Calculated properties

compound & case & theory & remark & ΔE_sol for host + monoclinic NbON → Nb-doped host + monoclinic HfO2 [eV per Nb] & magnitude of the doping-induced change in the vacuum-level step [eV] \\
\hline
free-standing (100) slab of polar orthorhombic (Pca21) HfO2 with 6 cation layers & polar axis c, 1×2 cell, bare, doped with 1 Nb for Hf and 1 N for O per 51 Å² cell, dopants in the middle layers & r2SCAN+rVV10 & not checked against measurements; the doped film is only metastable & 0.551 & 0.12 \\